Task: estimate the PBEsol result for AgAl3Cu2 (Fmm2).
Answer: volume per atom 14.7 Å³ per atom